Crystal  Space group  Case  Functional  Result  measured
MgO  -  +0.5% uniaxial strain along [111]  GLLB-SC  theoretical smallest direct gap 8.336 eV  unstrained MgO (rock-salt, Fm-3m): band gap 7.8 eV (approximate)
SnO₂  P2₁/c  -  PET-OMat-S+D3(BJ) (machine-learned potential)  lowest optical phonon at the zone centre (negative if imaginary) -65.13 cm⁻¹  -